{"formula": "Ca4S3O", "sg": "Pm-3m", "xc": "r2SCAN", "remark": "doubtful: it includes the strain energy of another functional's geometry", "energy of mixing from CaO and CaS in the Fm-3m structure [meV/atom]": 191.9}